formula; space group; case; theory; remark; result
Mg2TaN3; C2/m; N vacancy, site 8j at 0.25 0.17 0.27; r²SCAN with HSE06 band edges; further charges may be stable; "transition level above valence band (+3/+2) 1.14 eV; transition level below conduction band (+3/+2) 0.99 eV; transition level above valence band (+2/+1) 1.71 eV; transition level below conduction band (+2/+1) 0.42 eV; transition level above valence band (+1/0) 2.13 eV; transition level below conduction band (+1/0) 0.00 eV"
zinc-blende magnesium selenide; -; (100) surface plane, terminated by half a plane of Mg, with Se beneath, from the bulk band edges; r²SCAN+rVV10; -; electron affinity 2.58 eV
tetragonal stannous oxide (SnO); P4/nmm; migration of the carbon interstitial, tetragonal, -2 charge state; HSE06; In r2SCAN a form with the displaced host atom further from the guest, or the host further rearranged, lies up to 0.8 eV below the lowest compact form; migration barrier (within the (0 0 1) plane) 1.44 eV
pre-perovskite PbTiO3; I4/m; (001) surface, ending in PbTiO3 over PbTiO3, from the bulk band edges; r2SCAN; -; electron affinity 3.21 eV